DFT results

Compound & Space group & System & Theory & Remark & Result \\
\hline
AsGa & F-43m & under [221] uniaxial tensile stress & r2SCAN & - & Cauchy stress at 1% tensile strain 1.29 GPa; Cauchy stress at 2.5% tensile strain 3.14 GPa; Cauchy stress at 5% tensile strain 5.93 GPa; Cauchy stress at 7.5% tensile strain 8.30 GPa; Cauchy stress at 10% tensile strain 10.2 GPa; Cauchy stress at 12.5% tensile strain 11.7 GPa \\
Cu & Fm-3m & uniaxial strain ε$_{zz}$, z ⊥ (111), ε$_{xx}$ = ε$_{yy}$ = ε$_{xy}$ = 0 & RPBE & - & Cauchy stress at 1.2% tensile strain 2.46 GPa; Cauchy stress at 3% tensile strain 5.77 GPa; Cauchy stress at 6% tensile strain 10.3 GPa; Cauchy stress at 9% tensile strain 13.6 GPa; Cauchy stress at 12% tensile strain 16.1 GPa; Cauchy stress at 15% tensile strain 17.6 GPa \\
Rh & Fm-3m & under a constant hydrostatic tension of 2 GPa, in tension along [100], other stresses relaxed, stress and strain counted from the hydrostatic state & PBEsol & - & Cauchy stress at 1% tensile strain 3.36 GPa; Cauchy stress at 2.5% tensile strain 8.23 GPa; Cauchy stress at 5% tensile strain 15.7 GPa; Cauchy stress at 7.5% tensile strain 22.2 GPa; Cauchy stress at 10% tensile strain 27.5 GPa \\
AlRu & Pm-3m & relaxed [111] tensile loading at a fixed hydrostatic pressure of −2 GPa, stress and strain measured from equilibrium at that pressure & PBEsol & past the first instability in r2SCAN & Cauchy stress at 15% tensile strain 23.1 GPa; Cauchy stress at 17.5% tensile strain 23.3 GPa; Cauchy stress at 20% tensile strain 23.0 GPa; Cauchy stress at 22.5% tensile strain 22.9 GPa; Cauchy stress at 25% tensile strain 23.0 GPa; Cauchy stress at 27.5% tensile strain 23.0 GPa \\